Within PET-OMat-S (machine-learned potential), CrPd4Au3 (I4/mmm) is found to have a B_0 of 138 GPa.